Simulation summary

1. amorphous InGaZnO4 with 6.9 OH per nm², band of the O-H stretch of OH bonded to Ga (one mode per cell) at the reacting site before the step O-H* + MoO2Cl2 → O-MoO2Cl* + HCl, 1.2 nm² cell: r2SCAN+rVV10 (remark: not checked against measurements; one small patch, and a learned potential made the glass) IR intensity per cell with the field normal to the surface 7.9 km/mol
2. aqueous-phase ligand substitution step [TiO(C<sub>3</sub>H<sub>2</sub>O<sub>4</sub>)(OH)<sub>2</sub>]²⁻ + C<sub>3</sub>H<sub>4</sub>O<sub>4</sub> ⇄ [Ti(C<sub>3</sub>H<sub>2</sub>O<sub>4</sub>)<sub>2</sub>(OH)<sub>2</sub>]²⁻ + H<sub>2</sub>O, ligand, in any protonation state: malonate: LC-ωPBE-D3(BJ)/SMD//B3LYP-D4 with no outer waters (remark: not checked against measurements, and ωB97M-V/SMD's mean absolute error on binding constants is 9.3 log units) log K at 25 °C 12.8
3. 3/4-ML Cl-covered GaN(0001) (ML = one Cl per top Ga), etch step *GaCl + HCl(g) → *GaCl-Cl + H (on 1 N), where Cl is shared with Ga and Ga (HCl splitting its H-Cl bond), initial bond lengths at one Ga site: Ga–N 1.94, 1.95, 1.97 Å, Ga–Cl 2.17 Å, cell area 1.05 nm²: r2SCAN+rVV10 (remark: not checked against measurements; a higher saddle may lie on the way; a lower path may exist; the polar slab has an unscreened field; the saddle covers only a later part of the step) E<sub>a</sub> from the adsorbed state 2.03 eV, TS energy relative to separated reactants 1.83 eV, highest overall barrier between any state and a later state on the energy profile 2.03 eV
4. C dangling bond (backed by three C, a C on a Si site of the top layer) with added SH near the interface of SiO2 on the polar faces of 4H-SiC (model 4), 1.1 Å from the SiO<sub>2</sub>/4H-SiC(0001) Si-face interface (interface 1), on the 4H-SiC side: HSE06 (remark: one site in one model; its depth differs with its charge) total spin moment in charge state 0 0.00 Bohr magnetons
5. fluorinated monoclinic HfO2(-111), with 18.3 F per nm², then modified (O replaced by 2 F: 2.3 per nm²), recoil ejection of HfF from the surface, kick along the outward normal to the group HfF as a whole, which has 4 Hf-F and 1 Hf-O bonds to the surface and whose Hf lies 2.01 Å below the highest atom, 1.31 nm² cell at 0 K, one trajectory after a recoil of 11.92 eV: r2SCAN molecular dynamics potential energy gain after 215.53 fs 9.43 eV
6. polar o-HfO<sub>2</sub> co-doped on the cation sublattice with La (6.25%) and Nb (6.25%), (001) film, +2% biaxial strain, one Hf<sub>28</sub>La<sub>2</sub>Nb<sub>2</sub>O<sub>64</sub> SQS, lowest-barrier unconstrained switching path found, 32 f.u.: HSE06 on r2SCAN+rVV10 geometries theoretical band-gap energy (at the transition state) 4.7 eV
7. a single Nb adatom on Pd(100): PBEsol (remark: the same calculation in r2SCAN+rVV10 missed its lab check on metal adatoms; the adatom is metastable, as it's lower once it enters or rearranges the surface) energy change on adsorbing an isolated atom on the surface (negative if bound) -8.129 eV
8. clean AlN(10-10), ordered monolayer of the thiol C11H24OS (R-SH → RS* + H*, R = 11-hydroxyundecyl, H* on a surface anion), surface density 3.24 molecules per nm², 1 in each cell: rev-vdW-DF2 (remark: this kind of calculation missed its lab check; such tilts were far too large) chain tilt angle from the surface normal 53 deg
9. Mn-substituted InGaZnO<sub>4</sub> (R3m, 11.1% of the In sublattice, 1.4×10²¹ cm⁻³), Ga/Zn layer-ordered crystal, periodic neutral dopants, pristine r2SCAN cell, no SOC: HSE06 on r2SCAN geometries (remark: not checked against measurements) Mn character of the CBM 0.9 %, difference in conduction band edge energy between spin channels (minority minus majority) 0.012 eV
10. Ce_Ga-substituted α-Ga<sub>2</sub>O<sub>3</sub> (R-3c) at an Ce fraction of 1.56% on the Ga site, 6.5×10²⁰ cm⁻³, periodically doped with neutral impurities, r2SCAN cell parameters from before doping, excluding SOC: LAK on r2SCAN geometries (remark: the same calculation in HSE06 missed its lab check; dopant states pin the Fermi level, so the carrier count is an estimate) optical mass m<sub>opt</sub> of the unperturbed host bands filled to the same electron concentration 0.288 m₀, unscreened plasma energy of the undoped host in the rigid-band approximation at the same electron concentration 0.635 eV
11. amorphous In-Ga mixed oxide with a molar In-to-Ga ratio of 1:5, O atom (bonded to 3 Ga; to 2 Ga without the defect; 4.00 Å from the defect) at an O vacancy (charge +2; the missing O was bonded to 3 Ga; nearest metals Ga at 1.4 Å, Ga at 2.2 Å, Ga at 2.4 Å, Ga at 3.4 Å and Ga at 3.5 Å): LAK on r2SCAN geometries (remark: such values missed their lab check; a learned potential made the glass; the structure isn't a minimum in HSE06; includes a lasting rearrangement of the glass) C_Q(¹⁷O) 5.46 MHz
12. amorphous-phase Ga<sub>2</sub>O<sub>3</sub>, O atom (bonded to 3 Ga; 2.66 Å from the defect) at an O vacancy holding one H (charge +1; as H on metal; the missing O was bonded to 3 Ga; nearest metals Ga at 1.8 Å, Ga at 2.2 Å, Ga at 2.3 Å, Ga at 3.1 Å and Ga at 3.6 Å): r2SCAN (remark: not checked against measurements; a learned potential made the glass; without the cell's charged background, about 0.2 eV higher per unit of positive charge; with the core hole its sign may differ) ΔE<sub>B</sub>(O 1s, initial state) with respect to the pristine-film O average 0.25 eV, initial-state contribution to the O 1s binding energy shift, referenced to the same atom with no defect present 0.08 eV
13. substrate-free Hf<sub>0.5</sub>Zr<sub>0.5</sub>O<sub>2</sub> film with a thickness of 8 cation layers, cut parallel to the (101) plane of the polar Pca21 crystal, polar c axis, alternating Hf and Zr planes, under -3% biaxial strain, clean surfaces: HSE06 on r2SCAN+rVV10 geometries (remark: not checked against measurements; includes the effect of the field from its faces' net charge; it may have no barrier to the lower form; only metastable) surface excess energy per unit area, averaged over both sides and referenced to the equally strained crystal 1.842 J m-2, energy above the unstrained bulk P21/c phase 642.5 meV per cation
14. gas-phase dissociative electron attachment e⁻ + PtMe3(NH2) → PtMe3 + NH2⁻: PBE0-D3(BJ)//ωB97X-D3(BJ) (remark: not checked against measurements) thermochemical threshold at 0 K 1.95 eV
15. H-decorated P_Ge near the (001) Ge–GeO<sub>2</sub> interface, located in Ge, interface 1 at a distance of 3.6 Å: HSE06 (remark: one site in one model; one charge is only metastable; the passivant doesn't stay bonded at the defect; this method missed its lab check) 0/-1 CTL with respect to the VBM of Ge 1.06 eV, 0/-2 CTL with respect to the VBM of Ge 0.89 eV, -1/-2 CTL with respect to the VBM of Ge 0.71 eV
16. reaction Co(acac)3* → Co(CH3C(O)CHC(CH2)O)(acac)2* + H* on Co/Si-terminated CoSi(100) precovered with 1.3 acac per nm², 1.56 nm² cell, acac: acetylacetonate: rev-vdW-DF2 (remark: this method missed its lab check on clean surfaces' barriers) transition-state energy relative to the adsorbed reactant 0.82 eV
17. aqueous cleavage of the Si-O bond of Si(OH)3-OH by water (helped by H2PO4⁻), 3 added explicit waters, c(etchant) = 1 mol/L, along the associative path: r2SCAN-D4/SMD//B3LYP-D4 (remark: this method missed its lab check; in ωB97M-V/SMD it lies below a neighboring minimum, so is no barrier from that side) relative Gibbs energy of TS1 (Si-O bond forming and H transfer, 25 °C, separated reactants taken as zero) 44.8 kJ/mol
18. aqueous cleavage of the Si-Si bond of SiF2-Si on an edge of a ten-atom cage cut from silicon and capped with H, as on a (100) face (a cluster model of silicon) by acid hydrolysis with H3O⁺, 3 added explicit waters, c(etchant) = 1 mol/L, along the associative path: PBE0-D3(BJ)/SMD//B3LYP-D4 (remark: this method missed its lab check; the change with temperature is unreliable; rough, as its top isn't a saddle; probably too high, as the hydronium must stay beside the bond) per-bond log10 TST rate (rate in s⁻¹) for 1 M etchant at T = 80 °C -9.1, per-bond log10 TST rate (rate in s⁻¹) for 1 M etchant at T = 160 °C -7.1
19. cubic W in Pm-3n, cubic, dissolved Cr: optB86b-vdW on r2SCAN geometries (remark: the same calculation in r2SCAN missed its lab check on differences between solutes) equilibrium E<sub>a</sub> for diffusion via vacancies, from the ground-state site 6.24 eV
20. the reaction (Cp)* → cyclo[CCHCHCHCH]* + H* on Mo/N-terminated β-Mo2N(001): RPBE//rev-vdW-DF2 (remark: not checked against measurements) ΔE<sub>rxn</sub> (species adsorbed separately) -0.14 eV
21. gaseous SnCl(OEt), name: chloro(ethoxo)tin: G0W0@ωB97X-D3(BJ)//ωB97X-D3(BJ) (remark: not checked against measurements) ionisation energy of occupied level 2, counted from the highest, degenerate levels grouped 10.4 eV, ionisation energy of occupied level 3, counted from the highest, degenerate levels grouped 10.8 eV, ionisation energy of occupied level 4, counted from the highest, degenerate levels grouped 11.5 eV, ionisation energy of occupied level 5, counted from the highest, degenerate levels grouped 13.3 eV, ionisation energy of occupied level 6, counted from the highest, degenerate levels grouped 13.9 eV, ionisation energy of occupied level 7, counted from the highest, degenerate levels grouped 14.8 eV
22. second transition state in the aqueous cleavage of the Si-O bond of SiF3-OSi(CH3)3 (a cluster model of a silylated oxide or low-k film) by water, 3 further explicit waters, in pure water, associative path; at this point: H transfer: B3LYP-D4/C-PCM Si–O_LG distance (LG: leaving group) 1.633 Å, modulus of the imaginary frequency ω<sub>i</sub> 333 cm-1
23. polar orthorhombic (Pca21) ZrO2 with N on 3.12% of the anion sites and Cl on 3.12% of the anion sites, stress-free, Zr32O60N2Cl2 cell, lowest unconstrained path found for polarization reversal in 32 formula units: PBEsol (remark: not checked against measurements) ΔE<sub>sw</sub> (switching barrier) 44.3 meV per formula unit
24. fourth first-order saddle point for hydrolytic rupture of the Si-O bond of the SiF<sub>3</sub>-OSi(OH)<sub>3</sub> cluster (a model of SiO<sub>2</sub>) in aqueous solution, 4 further explicit waters, in pure water, associative path; at this point: Si-O breaks: ωB97M-V/SMD//B3LYP-D4 WBI(Si–O_leaving) 0.16, intrinsic atomic orbital (IAO) charge on the Si center 2.08 e, intrinsic atomic orbital (IAO) charge of the departing oxygen -0.90 e